{"formula": "the gas-phase reaction Nb(iPr)F4 → NbF4 + iPr", "xc": "PBE0-D3(BJ)", "remark": "not checked against measurements", "bond dissociation enthalpy at 298 K [kJ/mol]": 198.3, "reaction entropy at 298 K and 1 bar [J/(mol K)]": 185}
{"formula": "β-Si3N4(0001) surface with 6.0 NH2/nm² and 6.0 NH/nm²", "case": "reaction N-TaCl4* + NH3 → N-TaCl3(NH2)* + HCl (co-reactant's ligand exchange; following N-H* + TaCl5 → N-TaCl4* + HCl; the grafted Ta is bonded to one N of the surface; one surface proton has also moved), 1.50 nm² cell", "xc": "RPBE//r2SCAN+rVV10", "remark": "not checked against measurements", "adsorption energy before reaction (negative if bound) [eV]": -0.39, "reaction energy (from the separated reactants to the separated products, at the best site found) [eV]": 0.84}
{"formula": "clean (100)-oriented TiN surface", "case": "reaction HBpin → C6H12BO2* + H* (by C-H scission, with the H going to the surface's N; HBpin = pinacolborane), 1.16 nm² cell", "xc": "optB88-vdW//r2SCAN+rVV10", "remark": "r2SCAN+rVV10 missed its lab check on barriers", "activation barrier (from the adsorbed state) [eV]": 1.50, "transition-state energy (relative to the separated reactants) [eV]": -0.09}
{"formula": "uncovered (111) face of copper", "case": "C atom (bonded to 3 H and N; one of 2 alike) of intact adsorbed HNMe2, coverage 1.14 per nm²", "xc": "r2SCAN ΔSCF on r2SCAN+rVV10 geometries", "remark": "not checked against measurements", "core-level C 1s binding-energy shift (relative to C bonded to 3 H and N in gaseous HNMe2, after adding the adsorbate-free surface's work function) [eV]": -0.73, "initial-state part of the C 1s shift (relative to C bonded to 3 H and N in gaseous HNMe2, after adding the adsorbate-free surface's work function) [eV]": 1.62, "final-state (screening) part of the C 1s shift (relative to C bonded to 3 H and N in gaseous HNMe2, after adding the adsorbate-free surface's work function) [eV]": -2.35}
{"formula": "reaction Rh(acac)(cod)* → Rh(CH3C(O)CHC(CH2)O)(cod)* + H* on Rh(111) precovered with 5.7 NH per nm²", "case": "1.57 nm² cell, acac: acetylacetonate, cod: 1,5-cyclooctadiene", "xc": "RPBE//rev-vdW-DF2", "remark": "any barrier to entering the layer is left out", "energy of the transition state relative to the gas-phase reactant [eV]": 3.69}
{"formula": "Si(100)-(2×1) surface made up of H–Si–Si–NH2 dimers with all NH2 groups on one side of the row", "case": "band of the rock of CH3 bonded to Si (the 3rd highest in wavenumber of 3 such; 2 modes per cell) at the reacting site after the step N-H* + SiMe3(NMe2) → N-SiMe3* + HNMe2, 1.2 nm² cell", "xc": "PBEsol", "remark": "not checked against measurements; the product may have lower forms; rough, from few k-points", "infrared intensity (per cell, summed over both in-plane directions) [km/mol]": 19}
{"formula": "oxygen as an interstitial impurity at the asymmetric 35.4° Σ27 boundary (1 -4 1)∥(-11 -4 5) of bcc tungsten", "case": "site ranked 12 of 88 from the most stable by a learned potential, 0.78 solute atoms per nm²", "xc": "RPBE", "remark": "not checked against measurements", "segregation energy from its most stable site in bulk W (negative if bound) [eV]": -2.31}
{"formula": "baddeleyite-type HfO2", "case": "F_O-N_O associate, charge +1, spin 1/2, on the O site with 3 Hf at a mean 2.08 Å and the O site with 3 Hf at a mean 2.08 Å, about C1 symmetry, nucleus: Hf with 6 O at 2.03 to 2.24 Å and 1 N at 2.18 Å, 2.18 Å from the atom with the most spin", "xc": "DD-PBE0 on HSE06 geometries", "remark": "this charge is never the stable one; the isotropic part lacks core polarization", "isotropic ¹⁷⁷Hf hyperfine coupling a [MHz]": -19.0, "axial ¹⁷⁷Hf hyperfine coupling b (A∥ = a + 2b) [MHz]": -0.54}
{"formula": "amorphous In-Ga-Zn oxide (In:Ga:Zn = 1:2:1)", "case": "Ga atom (bonded to 5 O; to 4 O without the defect; 4.00 Å from the defect) at an O vacancy holding one H (charge -1; as H on metal; the missing O was bonded to 2 In and 1 Ga; nearest metals Ga at 1.6 Å, In at 1.9 Å, In at 2.3 Å, In at 3.2 Å and Zn at 3.3 Å)", "xc": "LAK on r2SCAN geometries", "remark": "such values missed their lab check; a learned potential made the glass; metals trap two of the electrons, and in HSE06 such forms are almost never as stable as charge +1", "quadrupole coupling C_Q of ⁷¹Ga [MHz]": -10.2}
{"formula": "Ru(0001) with one hcp-bound O atom per four top-layer Ru atoms (2×2 periodicity)", "case": "C atom (bonded to H and 2 C) of intact adsorbed acetylacetone (enol), coverage 0.99 per nm²", "xc": "r2SCAN on r2SCAN+rVV10 geometries", "Bader charge of C (ground state) [e]": 0.14, "Bader charge of C (with the core hole, counting its charge) [e]": -1.29, "adsorbate's gain of Bader electrons with the core hole (which overstates the charge transfer)": 0.75}
{"formula": "amorphous InGaZnO4", "case": "O atom (bonded to 1 In, 1 Ga and 1 Zn; 2.47 Å from the defect) at interstitial H (charge -1; as a hydroxyl; nearest metals Zn at 2.4 Å, Zn at 2.5 Å, In at 2.6 Å, Zn at 3.0 Å and Ga at 3.4 Å)", "xc": "r²SCAN", "remark": "such values missed their lab check; a learned potential made the glass; metals trap two of the electrons, and in HSE06 such forms are almost never as stable as charge +1", "quadrupole coupling C_Q of ¹⁷O [MHz]": 4.50, "field-gradient asymmetry η": 0.42}
{"formula": "WAlB", "sg": "Cmcm", "case": "r2SCAN structure, axes c < a < b", "xc": "HSE06", "product ρλ of resistivity and mean free path (constant mean free path, along a) [×10⁻¹⁶ Ω m²]": 14.6, "product ρλ of resistivity and mean free path (constant mean free path, along b) [×10⁻¹⁶ Ω m²]": 65.8, "product ρλ of resistivity and mean free path (constant mean free path, along c) [×10⁻¹⁶ Ω m²]": 25.0, "product ρλ of resistivity and mean free path (constant mean free path, from the conductivity's mean over directions) [×10⁻¹⁶ Ω m²]": 24.3}
{"formula": "Pt", "sg": "Fm-3m", "case": "Al_Pt", "xc": "PBEsol", "remark": "this method missed its lab check", "change in formation energy at a hydrostatic volume change of -1.5% [meV]": -48, "change in formation energy at a hydrostatic volume change of +1.5% [meV]": 42, "change in formation energy at -2% biaxial strain in the (111) plane [meV]": -38, "change in formation energy at +2% biaxial strain in the (111) plane [meV]": 63, "change in formation energy at -1% strain under uniaxial stress along [100] [meV]": -5, "change in formation energy at +1% strain under uniaxial stress along [100] [meV]": 5}
{"formula": "amorphous-phase Ga2O3", "case": "Ga atom (neighbours O at 1.84, 1.85, 1.87 and 1.89 Å; nearest metal Ga at 2.93 Å; 4.32 Å from the defect) at an O vacancy (charge +1; the missing O was bonded to 3 Ga; nearest metals Ga at 1.7 Å, Ga at 2.1 Å, Ga at 2.4 Å, Ga at 3.2 Å and Ga at 3.4 Å)", "xc": "r²SCAN", "remark": "a learned potential made the glass; this form is never the stable one in HSE06", "net s spin on the atom (in its PAW sphere) [electrons]": 0.003, "net p spin on the atom (in its PAW sphere) [electrons]": 0.002, "net d spin on the atom (in its PAW sphere) [electrons]": 0.000}
{"formula": "amorphous SiO2 with a methylated surface, used as a model of SiOCH, having 2.8 Si-CH3 and 1.4 OH per square nanometer", "case": "aniline adsorbed, 1.45 nm² cell, gas at 10 Pa", "xc": "transition-state theory on rev-vdW-DF2//r2SCAN+rVV10", "remark": "not checked against measurements; one patch of a glass that a learned potential made; the slab may have a lower form", "log10 of the equilibrium fractional coverage by the intact molecule, ignoring reactions (250 °C)": -5.5}
{"formula": "one Mn atom on free-standing pristine monolayer 1H-WSe2", "xc": "HSE06+rVV10 on r2SCAN+rVV10 geometries", "remark": "not checked against measurements; assumes that the spin changes freely", "barrier to pass through the sheet from where it lands [eV]": 1.43}
{"formula": "one lithium atom on an unsupported 1T-phase PtS2 monolayer with one sulfur vacancy on the upper side", "case": "where it lands from above, in a periodic sheet of 47 atoms", "xc": "HSE06+rVV10 on r2SCAN+rVV10 geometries", "highest filled level relative to the vacuum (on the atom's side) [eV]": -5.59, "lowest empty level relative to the vacuum (on the atom's side) [eV]": -4.52}
{"formula": "A-type La2O3", "case": "Mo_La, in the growth that favours it most, with chemical potentials relative to the elements of 0 eV for Mo and -3.86 eV for La", "xc": "r2SCAN with HSE06 band edges", "remark": "not checked against measurements", "formation energy with Fermi level at valence band top (charge -3) [eV]": 15.77, "formation energy with Fermi level in mid gap [eV]": 0.98}
{"formula": "an isolated pair of neutral Cl and Sc atoms", "case": "lowest electronic state found, head-on collision, by centre-of-mass energy", "xc": "scalar-relativistic LDA", "remark": "not checked against measurements", "distance of closest approach (at 1000 eV) [Å]": 0.461, "distance of closest approach (at 3000 eV) [Å]": 0.3006}
{"formula": "F on O's site in a stack of orthorhombic Hf0.5Zr0.5O2 between W(001) electrodes", "case": "2.2 Å from the electrode's outer plane at interface 2, at a site bonded to 1 W + 2 Zr, 7.5×10¹³ per cm²", "xc": "r²SCAN", "remark": "one site in one model; includes a wider rearrangement of the stack; not checked against measurements", "formation energy at the electrode's Fermi level (against F2 molecules and O2 molecules) [eV]": 0.19}
{"formula": "Ge(SiH3)3-SiH3 + HO2⁻ reaction in aqueous solution (Ge–Si bond oxidation, SiGe cluster model)", "case": "3 further explicit waters, etchant at 1 mol/L, multistep oxidation", "xc": "r2SCAN-D4/SMD//B3LYP-D4", "remark": "this method missed its lab check", "Gibbs energy of the reactant complex relative to the separated reactants (25 °C) [kJ/mol]": 24.7, "Gibbs energy of the first intermediate relative to the separated reactants (with the bond whole, 25 °C) [kJ/mol]": 3.8, "Gibbs energy of the second intermediate relative to the separated reactants (with the bond broken and nothing in its place, 25 °C) [kJ/mol]": 2.5, "Gibbs energy of the third transition state relative to the separated reactants (Ge-O forms and O-O breaks, 25 °C) [kJ/mol]": 7.3, "Gibbs energy of the product complex relative to the separated reactants (25 °C) [kJ/mol]": -391.3}
{"formula": "uncovered (110) face of molybdenum", "case": "Cl atom (bonded to Mo) of intact adsorbed MoCl5, coverage 0.89 per nm²", "xc": "PBEsol ΔSCF on r2SCAN+rVV10 geometries", "remark": "its lab check passed, but had no case like this; may be in another magnetic state; at best metastable, as a reacted form is lower; a charge-transfer final state, so the main line may lie higher", "core-level Cl 2p3/2 binding energy (from the Fermi level, calibrated to one measured line) [eV]": 197.14}
{"formula": "self-trapped holes (a peroxide at charge +2) in amorphous In-Ga oxide (In:Ga = 1:1)", "case": "on atoms within a few Å of an O site at the top of the valence band, originally bonded to Ga at 1.88 Å, In at 2.06 Å, In at 2.08 Å", "xc": "r²SCAN", "remark": "a learned potential made the glass; not checked against measurements, and a related check on crystals missed; a single hole may be bound too weakly; one site in one model; the holes would rather be in the valence band", "effective correlation energy U [eV]": 0.32}
{"formula": "gas-phase dissociative ionization e⁻ + SiEt(OMe)3 → SiEt(OMe)2 + OCH3⁺ (rearranged) + 2 e⁻", "xc": "B2GP-PLYP-D3(BJ)//ωB97X-D3(BJ)", "remark": "not checked against measurements", "thermochemical threshold energy at 0 K [eV]": 12.40}